Computed values

With GGA-PBEsol, we obtain for rhombohedral Pb₃Zn₂S₃Se₂ in R3m an electron band mass of 0.55 mₑ.

Calculations on tetragonal Sr₂ScNbO₆ in I4/m with revPBE (remark: doubtful) yield an electron band mass of 0.80 mₑ.

Calculations on m-zirconia (+3% (001) biaxial strain, out-of-plane dimension fixed) with GGA-PBEsol (remark: doubtful) yield an electron band mass of 1.58 mₑ.

Calculations on KInHf2O6 in P4/mmm with r²SCAN yield an electron band mass of 0.37 mₑ.

With revPBE+D3(BJ), we obtain for Ga4SeS3 in P3m1 (remark: doubtful) an electron band mass of 0.53 mₑ.

With rev-vdW-DF2, we obtain for Sn2AsF in Pmn21 (at 0.5 GPa) (remark: doubtful: the gap is so narrow that the bands may be inverted) an electron band mass of 0.18 mₑ.

With GGA-PBEsol, we obtain for tetragonal KScAg₄O₄ in I4̄m2 an electron band mass of 0.29 mₑ.

With PBE+D3(BJ), we obtain for trigonal Al₄TeSe₂S in P3 ((0001) biaxial strain, ε = +2%) an electron band mass of 0.45 mₑ.

Calculations on monoclinic Cd₂ZnTe₃ in Cm (-1% axial strain in the [001] direction) with BLYP+D3 yield an electron band mass of 0.06 mₑ.

With GGA-PBE, we obtain for orthorhombic Pb₃Zr₂TiO₉ in Amm2 (pressure: 4 GPa) (remark: doubtful) an electron band mass of 1.77 mₑ.

With r2SCAN+rVV10, we obtain for ZrHfO4 in I-4m2 (on the lattice of ZrTiO4) an electron band mass of 0.58 mₑ.

With GGA-PBEsol, we obtain for a sheet of SnGeBi4Te8 (remark: doubtful: the gap is so narrow that the bands may be inverted) an electron band mass of 0.09 mₑ.